PET-OMAD-S (machine-learned potential) run on GaAlAsBi (space group I212121), on the lattice of GaAlAsSb finished: compression modulus = 63 GPa
PBE+U run on KLi6VO6 (space group R-3m) finished: maximum site-projected spin moment = 0.000 Bohr magnetons
DFT-LDA run on Ti3Co3GeSi2 (space group P-6, no. 174) finished: unit-cell parameter a = 5.969 Å, unit-cell edge length c = 3.640 Å, density = 6.640 g/cc, avg. NN distance rNN = 2.377 Å
r²SCAN run on ScIn3N4 (space group Pm-3m, no. 221) (remark: doubtful: it includes the strain energy of another functional's geometry) finished: E_form = -0.44 eV atom⁻¹
MACE-MPA-0 (machine-learned potential) run on NaLaBi (space group I4/mmm) finished: lowest zone-centre optic mode frequency (negative when imaginary) = 49.29 1/cm
GGA-PBE run on PrOCl (space group P4/nmm, no. 129), -1.5% equibiaxial strain in (001) finished: electronic density of states near the Fermi level (within about 0.2 eV) = 3.740 states/eV per atom, spin polarisation of the electronic states near the Fermi level = 100 %, maximum site-projected spin moment = 1.947 Bohr magnetons
Stillinger-Weber (force field) run on HgZnS2 (space group P3m1, no. 156), ε_[11-20] = +1%, uniaxial finished: mean atomic volume = 22.4 Å3/atom
GGA-PBE run on WSeTe, 2D sheet (remark: doubtful) finished: work function φ = 4.52 eV
PBE+D3(BJ) run on NbWS2Te2 (space group P3m1), +1% uniaxial strain along [1-100] finished: electronic density of states near the Fermi level (within about 0.2 eV) = 0.640 states/eV per atom, strain energy per atom = 0.933 meV per atom, uniaxial stress σ (positive in tension) = 1.419 GPa
HSE run on ZrSn2N4 (space group Pm) finished: calculated minimum direct band gap = 1.882 eV
SevenNet-l3i5 (machine-learned potential) run on MgZnO2 (space group P3m1, no. 156) finished: E_form = -2.04 eV atom⁻¹
SevenNet-l3i5 (machine-learned potential) run on Fe7Co (space group Im-3m, no. 229), +2% equibiaxial strain in (001) finished: strain energy per atom = 4.687 meV per atom, average in-plane stress (tensile positive) = 3.307 GPa